wurtzite-type GaN with zinc substituted on 12.5% and hafnium on 12.5% of the cation sites (stress-free, Ga36Zn6Hf6N48 SQS supercell, one configuration) was studied in DFT-LDA (remark: the same calculation in r2SCAN+rVV10 missed its lab check), where its high-frequency dielectric constant perpendicular to the c axis equals 6.19 and its optical dielectric constant along the c-axis equals 6.48.

Within r2SCAN+rVV10, wurtzite GaN alloyed with B at 16.7% of the cation sites ((0001) growth plane, -1% biaxial strain, disorder represented by a single quasi-random Ga40B8N48 supercell) (remark: this method missed its lab check) is found to have a high-frequency dielectric constant perpendicular to the c axis of 5.28 and an optical dielectric constant along the c-axis of 5.62.

Within r2SCAN meta-GGA, wurtzite AlN with Zn on 8.33% of the cation sites and Zr on 8.33% of the cation sites ((0001) film at +3% biaxial strain, one quasi-random Al40Zn4Zr4N48 cell) (remark: the same calculation in r2SCAN+rVV10 missed its lab check) is found to have a high-frequency dielectric constant perpendicular to the c axis of 4.75 and an optical dielectric constant along the c-axis of 4.99.

Within r2SCAN+rVV10, wurtzite-type GaN with zinc substituted on 12.5% and tin on 12.5% of the cation sites (stress-free, Ga36Zn6Sn6N48 SQS supercell, one configuration) (remark: this method missed its lab check) is found to have a high-frequency dielectric constant perpendicular to the c axis of 6.01 and an optical dielectric constant along the c-axis of 6.26.

Within r2SCAN meta-GGA, wurtzite GaN with Lu on 25% of the cation sites (stress-free, one quasi-random Ga36Lu12N48 cell) (remark: the same calculation in r2SCAN+rVV10 missed its lab check) is found to have a high-frequency dielectric constant perpendicular to the c axis of 5.71 and an optical dielectric constant along the c-axis of 5.85.

Within DFT-LDA, wurtzite-type AlN with zinc substituted on 4.17% and zirconium on 4.17% of the cation sites (stress-free, Al44Zn2Zr2N48 SQS supercell, one configuration) (remark: the same calculation in r2SCAN+rVV10 missed its lab check) is found to have a high-frequency dielectric constant perpendicular to the c axis of 4.72 and an optical dielectric constant along the c-axis of 4.97.

Within r2SCAN meta-GGA, wurtzite Al0.75Sc0.25N:Hf with 6.25% cation-site substitution and 2.08% of cation sites vacant for charge compensation ((0001) growth plane, 0% biaxial strain, disorder represented by a single quasi-random Al32Sc12Hf3N48 supercell) (remark: the same calculation in r2SCAN+rVV10 missed its lab check) is found to have a high-frequency dielectric constant perpendicular to the c axis of 4.96 and an optical dielectric constant along the c-axis of 5.26.

Within HSE06 hybrid DFT, wurtzite GaN:Zr with 12.5% cation-site substitution and 4.17% of cation sites vacant for charge compensation (stress-free, Ga40Zr6N48 SQS supercell, one configuration) (remark: the same calculation in r2SCAN+rVV10 missed its lab check) is found to have a high-frequency dielectric constant perpendicular to the c axis of 5.35 and an optical dielectric constant along the c-axis of 5.46.

wurtzite-type GaN with magnesium substituted on 6.25% and molybdenum on 2.08% of the cation sites (stress-free, Ga44Mg3MoN48 SQS supercell, one configuration) was studied in r2SCAN meta-GGA (remark: the same calculation in r2SCAN+rVV10 missed its lab check), where its high-frequency dielectric constant perpendicular to the c axis equals 5.56 and its optical dielectric constant along the c-axis equals 5.78.

wurtzite GaN alloyed with In at 33.3% of the cation sites ((0001) growth plane, -2% biaxial strain, disorder represented by a single quasi-random Ga32In16N48 supercell) was studied in DFT-LDA (remark: the same calculation in r2SCAN+rVV10 missed its lab check), where its high-frequency dielectric constant perpendicular to the c axis equals 6.37 and its optical dielectric constant along the c-axis equals 6.74.

Within DFT-LDA, wurtzite AlN:Ge with 12.5% cation-site substitution and 4.17% of cation sites vacant for charge compensation (stress-free, Al40Ge6N48 SQS supercell, one configuration) (remark: the same calculation in r2SCAN+rVV10 missed its lab check) is found to have a high-frequency dielectric constant perpendicular to the c axis of 4.62 and an optical dielectric constant along the c-axis of 4.83.

Within r2SCAN meta-GGA, wurtzite-type GaN with calcium substituted on 8.33% and titanium on 8.33% of the cation sites (stress-free, Ga40Ca4Ti4N48 SQS supercell, one configuration) (remark: the same calculation in r2SCAN+rVV10 missed its lab check) is found to have a high-frequency dielectric constant perpendicular to the c axis of 5.76 and an optical dielectric constant along the c-axis of 5.99.

Within HSE06 hybrid DFT, wurtzite Zn0.67Mg0.33O with 8.33% of the anions replaced by Se (stress-free, Zn32Mg16O44Se4 SQS supercell, one configuration) (remark: the same calculation in r2SCAN+rVV10 missed its lab check) is found to have a high-frequency dielectric constant perpendicular to the c axis of 3.64 and an optical dielectric constant along the c-axis of 3.76.

Within DFT-LDA, wurtzite AlN alloyed with Gd at 8.33% of the cation sites ((0001) growth plane, -3% biaxial strain, disorder represented by a single quasi-random Al44Gd4N48 supercell) (remark: the same calculation in r2SCAN+rVV10 missed its lab check) is found to have a high-frequency dielectric constant perpendicular to the c axis of 4.82 and an optical dielectric constant along the c-axis of 5.05.

wurtzite GaN alloyed with Er at 4.17% of the cation sites (stress-free, Ga46Er2N48 SQS supercell, one configuration) was studied in DFT-LDA (remark: the same calculation in r2SCAN+rVV10 missed its lab check), where its high-frequency dielectric constant perpendicular to the c axis equals 5.77 and its optical dielectric constant along the c-axis equals 5.93.

Within DFT-LDA, wurtzite GaN with Sr on 4.17% of the cation sites and Zr on 4.17% of the cation sites (stress-free, one quasi-random Ga44Sr2Zr2N48 cell) (remark: the same calculation in r2SCAN+rVV10 missed its lab check) is found to have a high-frequency dielectric constant perpendicular to the c axis of 5.95 and an optical dielectric constant along the c-axis of 6.14.